Calculated properties

We ran r2SCAN on HSE06 geometries on Mg on Hf's site next to Sc on Hf's site in monoclinic HfO2 (P21/c) (charge 0, spin 1/2, about C1 symmetry, nucleus: O with 2 Hf at 2.01 to 2.09 Å and 1 Sc at 2.10 Å, 2.56 Å from the atom with the most spin) (remark: in a test radical the isotropic part was over 25% off the all-electron value) and found that its isotropic ¹⁷O hyperfine coupling a is -15.7 MHz and its axial ¹⁷O hyperfine coupling b (A∥ = a + 2b) is -12.4 MHz.
When Sc_Zr–H_i in monoclinic ZrO2 (#14) (charge -1, spin 1/2, about C1 symmetry, nucleus: Sc with 7 O at 2.09 to 2.23 Å and 1 H at 2.27 Å, part of the defect, 4.18 Å from the atom with the most spin) is calculated with HSE06 (remark: not checked against measurements; this charge is never the stable one), the quadrupole coupling eQVzz/h of ⁴⁵Sc is 5.84 MHz and the field-gradient asymmetry η is 0.54.
We ran r2SCAN with half a core hole on an O atom (neighbours In at 2.08 Å (which has 6 O), In at 2.09 Å (5 O), Zn at 2.15 Å (5 O), Zn at 2.36 Å (5 O)) in amorphous In-Zn oxide (In:Zn = 5:1) (defect-free, quenched sample 3, 1 eV broadening, energy scale calibrated to ZnO's measured peak) (remark: not checked against measurements; a learned potential made the glass) and found that its peak cross-section of the O K-edge absorption (1st of 2 peaks) is 0.96 Mb and its peak cross-section of the O K-edge absorption (2nd of 2 peaks) is 0.48 Mb.
When Ca_Al–H_i in AlN (charge +1, spin 1/2, about C1 symmetry, nucleus: Ca with 5 N at 2.17 to 2.86 Å, part of the defect, 2.24 Å from the atom with the most spin) is calculated with r2SCAN on HSE06 geometries (remark: the isotropic part lacks core polarization), the isotropic ⁴³Ca hyperfine coupling a is -15.1 MHz and the axial ⁴³Ca hyperfine coupling b (A∥ = a + 2b) is -6.82 MHz.
When an O atom (in C4H12NO3Si; bonded to O and C) of the adsorbed product of the step O-SiMe2(NMe2)* + O3 → O-SiMe(NMe2)(OOOMe)* (earlier: SiMe2(NMe2)2 binds at O-H and loses NMe2 as HNMe2) on low-cristobalite SiO2 (101) facet terminated by single silanols at 4.9/nm² (surface coverage 0.61 nm⁻²) is calculated with r2SCAN+rVV10 (remark: the product may have lower forms), the bond length O-O is 1.39 Å, the bond length O-C is 1.43 Å and the height above the adsorbate-free surface's top heavy atom is 2.7 Å.
When a Cl atom (in Cl3Hf; bonded to Hf, and to Y of the surface; one of 2 alike) of reacted HfCl4 (split into Cl3Hf (on O and Y) and Cl (on Y)) on bixbyite Y2O3 exposing an adsorbate-free (111) plane (surface coverage 0.52 nm⁻²) is calculated with r2SCAN+rVV10 (remark: other products may be lower), the bond length Cl-Hf is 2.56 Å, the bond length Cl-Y (to the surface) is 2.83 Å and the height above the adsorbate-free surface's top heavy atom is 2.0 Å.
When a Ga atom (bonded to 4 O at 1.79 to 1.86 Å) in amorphous In-Ga-Zn-O (In:Ga:Zn = 1:3:2) (defect-free quenched configuration #8) is calculated with HSE06 on r2SCAN geometries (remark: such values missed their lab check; a learned potential made the glass), the quadrupole coupling C_Q of ⁷¹Ga is -15.2 MHz.
We ran PBEsol on the band of the umbrella of CH3 bonded to Si (3 modes per cell) at the reacting site after the step SiMe3(NMe2) → SiMe3* + NMe2* on bare Ag(111) (1.2 nm² cell) (remark: such values missed their lab check in r2SCAN+rVV10; the product may have lower forms) and found that its harmonic wavenumber (intensity-weighted mean) is 1194 cm-1.
We ran PBEsol (partly with r2SCAN force constants) + T-matrix and Boltzmann transport on the Zn_Si defect in 4H-SiC (4H polytype, silicon h site, -1 charge state with 1 unpaired spin, defect density 1e20 cm⁻³, without electron-phonon scattering) (remark: the same calculation in r2SCAN missed its lab check on dopants that give free carriers; leaves out scattering by the defect's spin or reorientation; rough, as its electronic state depends on the k-points; sensitive to a small gap between the defect's levels) and found that its mean phonon-defect scattering rate from the mass change alone (2 THz) is 0.16 ns⁻¹, its mean phonon-defect scattering rate from the mass change alone (3 THz) is 1.0 ns⁻¹, its mean phonon-defect scattering rate from the mass change alone (4 THz) is 4.5 ns⁻¹, its mean phonon-defect scattering rate from the mass change alone (6 THz) is 78 ns⁻¹, its mean phonon-defect scattering rate from the mass change alone (8 THz) is 94 ns⁻¹ and its mean phonon-defect scattering rate from the mass change alone (12 THz) is 48 ns⁻¹.
When the Al(C2H5)2(CH3)···Zn(C2H5)(CH3) product complex formed by gas-phase ligand exchange between Al(C2H5)(CH3)2 and Zn(C2H5)2 (spin multiplicity 1) is calculated with ωB97X-D3(BJ), the entropy at 298 K and 1 bar relative to the separated reactants is -203.0 J/(mol K), the C-Zn distance (additional bond between the two reactants) is 2.20 Å, the C-Zn Mayer bond order (additional bond between the two reactants) is 0.46 and the total Hirshfeld charge on the first reactant's atoms is -0.03 e.
We ran r2SCAN+rVV10 on a double O substitution at adjacent upper and lower Te sites of an isolated 2H-MoTe2 monolayer (remark: not checked against measurements) and found that its formation energy when neutral (from O2 gas and solid Te) is -4.09 eV.
We ran harmonic transition-state theory on optB88-vdW//rev-vdW-DF2 on Cl loss from adsorbed NiCl2 to give NiCl* and Cl* on the Al/Ni termination of NiAl(110) after preadsorption of 5.3 C2H5/nm² (0.94 nm² surface supercell) (remark: the same calculation in rev-vdW-DF2 missed its lab check on clean surfaces' barriers; the layer has a lower arrangement that the search missed; the saddle has no imaginary mode on a rigid slab; counts from the reactant's rearranged layer; the top may be too high, as its layer is in a higher form than the reactant's) and found that its log10 of the reaction probability per collision from the gas (300 °C, if the layer doesn't block it) is 0.0.
When the band of the Si-C stretch of CH2 bonded to C and Si (one mode per cell) at the reacting site after the step Si-H* + Si(nPr)Cl3 → Si-Si(nPr)Cl2* + HCl on H-terminated Si(100)-(2×1) (one H per dimer atom) (1.2 nm² supercell) is calculated with rev-vdW-DF2 (remark: the product may have lower forms), the harmonic wavenumber is 718 cm-1.
When N_O–H_i in quartz-type GeO2 (charge +1, spin 1/2, about C1 symmetry, nucleus: O with 2 Ge at 1.74 to 1.75 Å, 3.28 Å from the atom with the most spin) is calculated with DD-PBE0 on HSE06 geometries, the isotropic ¹⁷O hyperfine coupling a is -2.08 MHz, the axial ¹⁷O hyperfine coupling b (A∥ = a + 2b) is -1.01 MHz, the quadrupole coupling eQVzz/h of ¹⁷O is -7.43 MHz and the net spin on the atom (in its Voronoi cell) is 0.004 electrons.
We ran ωB97M-V/C-PCM//B3LYP-D4 on the aqueous cleavage of the Si-O bond of Si(OH)2-O in the ring Si(OH)2O(SiH2O)4 (a cluster model of SiO2) by two HF (3 further explicit waters, etchant at 1 mol/L, its parts already together, associative path) (remark: this method missed its lab check; the change with temperature is unreliable) and found that its log10 of the Eyring rate per bond in s⁻¹ (80 °C, 1 mol/L of preassociated etchant) is 2.2.
When the reaction Ru(C2H5)Cp(CO)2* + O* → Ru(C2H5)(CO)2* + cyclo[CH(O)CHCHCHCH]* on Ru(10-11) is calculated with rev-vdW-DF2 (remark: the saddle is only one stage's, and another may be higher; the barrier may be far too high, as the path may not begin at the reactant's lowest pose; DFT didn't follow the whole path), the Ru-C distance in the transition state (breaking bond) is 2.18 Å, the C-O distance in the transition state (forming bond) is 1.89 Å, the magnitude of the transition state's imaginary frequency (rigid slab) is 448 cm-1, the net Bader charge on the adsorbate in the transition state is -1.91 e and the zero-point correction to the forward barrier is -0.03 eV.
When WH2(O)Cl2 + AlH3 → WH3(O)Cl + AlH2Cl (gas-phase ligand exchange) is calculated with ωB97X-D3(BJ), the W-Cl distance (reacting bond in the first reactant) is 2.27 Å, the W-Cl Mayer bond order (reacting bond in the first reactant) is 1.09, the Hirshfeld charge on the W in the first reactant is 0.60 e, the Al-H distance (reacting bond in the second reactant) is 1.59 Å, the Al-H Mayer bond order (reacting bond in the second reactant) is 0.95 and the Hirshfeld charge on the Al in the second reactant is 0.49 e.
We ran PBEsol on r2SCAN geometries on beryllium diffusing interstitially in cubic Ta (#229) (remark: not checked against measurements) and found that its solution energy at the highest saddle (against bulk Be) is 2.98 eV.
When interstitial As in MgO (Fm-3m) (charge +3) is calculated with r2SCAN + T-matrix (remark: not checked against measurements; the defect's scattering is probably a little low; a charged defect's resonance can depend on the cell's size), the lowest resonant phonon-scattering frequency (sharp or broad, from the scattering phase shifts) is 4.3 THz.
When an N vacancy (charge +1; 4.3 Å into the amorphous Si3N4 from the interface; nearest its centre are Si at 1.6 Å, Si at 1.7 Å and Si at 2.6 Å) in a stack of Si3N4 on Si(001) is calculated with PBEsol on HSE06 geometries (remark: atoms' shifts narrowly missed their lab check; one small model of the interface), the initial-state Si 2p binding-energy shift caused by the defect (one atom 1.6 Å from the defect's centre) is 0.42 eV, the initial-state Si 2p binding-energy shift caused by the defect (one atom 1.7 Å from the defect's centre) is 0.46 eV, the initial-state Si 2p binding-energy shift caused by the defect (one atom 2.6 Å from the defect's centre) is 1.06 eV, the initial-state N 1s binding-energy shift caused by the defect (mean over 2 atoms 2.7 Å from the defect's centre) is 0.61 eV, the initial-state N 1s binding-energy shift caused by the defect (one atom 2.8 Å from the defect's centre) is 1.42 eV and the initial-state N 1s binding-energy shift caused by the defect (one atom 2.9 Å from the defect's centre, the 4th highest in value of 4 sorts there) is 0.19 eV.
When F at a vacancy of Ru near Ru on Al's site in cubic RuAl (#221) is calculated with RPBE + defect scattering theory (remark: not checked against measurements; it's magnetic in only some functionals), the residual resistivity in the dilute limit is 14.9 μΩ cm per at.%.
We ran r2SCAN on HSE06 geometries on Ge on Al's site next to Zr on Al's site in alpha-Al2O3 (R-3c) (charge -1, spin 1/2, about C3 symmetry, nucleus: O with 4 Al at 1.81 to 2.02 Å, 4.2 Å from the atom with the most spin, mean of 3 alike) (remark: the sign means little, as η is near 1) and found that its quadrupole coupling eQVzz/h of ¹⁷O is 2.04 MHz.
We ran r2SCAN+rVV10 on the Rh(111) surface carrying 16.1 adsorbed sulfur atoms per nm², with no termination before adsorption (surface unit cell of 0.75 nm²) (remark: a rebuilt layer, which a real surface needn't reach; from a provisional projection; r2SCAN+rVV10's magnetism here may be an artefact) and found that its mean ICOHP of the intact back bonds to Rh before the modification (surface Rh bonded to 1 S of the added atoms) is -1.19 eV and its mean ICOHP of the intact back bonds to Rh after the modification (surface Rh bonded to 1 S of the added atoms) is -1.11 eV.
When an O atom (bonded to 4 Ga; 2.67 Å from the defect) at interstitial H (charge +1; as a hydroxyl; nearest metals Ga at 2.3 Å, Ga at 2.6 Å, Ga at 2.8 Å, Ga at 2.8 Å and Ga at 2.8 Å) in amorphous oxide of In and Ga in the atomic ratio 1:5 is calculated with HSE06 on r2SCAN geometries (remark: such values missed their lab check; a learned potential made the glass), the quadrupole coupling C_Q of ¹⁷O is 2.30 MHz.
We ran RPBE on ordered Ge-for-Cu substitution (1 per 16 Cu sites) in Cu (#225) (charge-neutral Cu15Ge supercell (Im-3m) under uniaxial tensile stress along [110]) and found that its true tensile stress (at 1% tensile strain) is 1.08 GPa, its true tensile stress (at 2.5% tensile strain) is 2.34 GPa, its true tensile stress (at 5% tensile strain) is 3.67 GPa, its true tensile stress (at 6.2% tensile strain) is 3.93 GPa, its true tensile stress (at 7.5% tensile strain) is 4.09 GPa and its true tensile stress (at 8.1% tensile strain) is 4.04 GPa.
We ran BEEF-vdW on rev-vdW-DF2 geometries on an ordered monolayer of the sulfonic acid C8H18O3S (R-SO3H → RSO3* + H*, R = octyl, H* on a surface anion) on adsorbate-free GaN(10-10) (2.43 molecules/nm², 2 per cell) (remark: not checked against measurements) and found that its reaction energy per molecule (from the uncoated surface and the gas, negative if favourable) is -4.00 eV.
When Cl on the Cu site at the metastable θ-CuAl2(001) (Al-terminated)‖WC-type TaN(0001) (Ta-terminated) coincidence interface (A = 1.08 nm² per solute, coincidence lattice of 3:15 surface meshes, azimuthal rotation 15°, TaN strained by 0.1% and -3.7%) is calculated with r2SCAN (remark: not checked against measurements; an idealized interface, with no sites tried inside the TaN; the clean interface may be only metastable; may depend strongly on the coverage; the solute relaxes over 1 Å off that site), the segregation energy from its most stable form, off the lattice sites beside an empty Cu site, in bulk CuAl2 (negative if bound) (most stable site) is -1.89 eV.
We ran HSE06 on the Cr_Ga defect in GaAs (charge 0, spin 3/2, about C3v symmetry, nucleus: As with 4 Ga at 2.45 to 2.46 Å, 6.18 Å from the atom with the most spin, mean of 6 alike) (remark: the isotropic part lacks core polarization; in a test radical the isotropic part was over 25% off the all-electron value) and found that its principal ⁷⁵As hyperfine value (smallest in size) is 0.43 MHz, its principal ⁷⁵As hyperfine value (middle in size) is 0.57 MHz and its principal ⁷⁵As hyperfine value (largest in size) is -6.47 MHz.
When V_Si + H near the SiO2/4H-SiC interface (polar faces) (depth 0.7 Å in the 4H-SiC, SiO2 on Si-face (0001), interface 1) is calculated with HSE06 (remark: one site in one model; the defect moves or rebonds away from this site; includes a wider rearrangement of the stack; not checked against measurements), the passivation reaction energy (negative if exothermic) exchanging atoms with H2 molecules (Fermi level at mid-gap of 4H-SiC) is -0.48 eV.
We ran ωB97M-V//ωB97X-D3(BJ) on the gas-phase protonolysis ZnCl2 + (CH3)2NNH2 → Zn(CH3N(CH3)NH)Cl + HCl and found that its reaction enthalpy at 298 K is 105.1 kJ/mol, its Gibbs energy of reaction at 100 °C and 1 bar is 106.3 kJ/mol, its Gibbs energy of reaction at 200 °C and 1 bar is 106.9 kJ/mol, its Gibbs energy of reaction at 300 °C and 1 bar is 107.4 kJ/mol and its Gibbs energy of reaction at 400 °C and 1 bar is 107.9 kJ/mol.
When polar orthorhombic (Pca21) HfO2 with La on 6.25% of the cation sites and compensating vacancies on 1.56% of the O sites (clamped to the polar phase's (001) plane at +3% biaxial strain, in its own lowest orientation, one quasi-random Hf30La2O63 cell) is calculated with PBEsol (remark: not checked against measurements), the energy relative to the polar Pca21 film is -24.8 meV per formula unit.
When the short-circuited TiN(111)/wz-Al0.67Sc0.33N(0001)/TiN(111) heterostructure with each electrode terminated by its Ti plane (8 cation planes thick, ordered alloy with zigzag chains of the rarer cation, rock-salt TiN strained to fit the film, abrupt single-domain model, with Sc in place of all the outermost cations at its top interface) is calculated with LDA on r2SCAN+rVV10 geometries (remark: not checked against measurements; the electrode is strained by up to 5.6%; carriers spilled into the film in r2SCAN+rVV10, so barriers and fields reflect a pinned band edge, not the interface), the difference between the polarities in the two interfaces' mean electron barrier (polarized up minus down) is 0.25 eV.